Within RPBE, N diffusing along a symmetric Σ5 (310)[001] tilt boundary in BCC tungsten (remark: the same calculation in r2SCAN missed its lab check) is found to have an energy of N in the substitutional position above its ground-state configuration there of 1.76 eV and an energy penalty for interstitial occupancy by N relative to its most stable state there of 0.00 eV. Within r2SCAN, N diffusion along the coincidence interface of Rh(111) with TiN(001) (16:11 supercell match, relative rotation 4.3°, with the strain (2.4% and -0.8%) applied to TiN) (remark: this method missed its lab check; an idealized interface) is found to have an energy of N in the substitutional position above its ground-state configuration there of 0.83 eV and an energy penalty for interstitial occupancy by N relative to its most stable state there of 0.00 eV.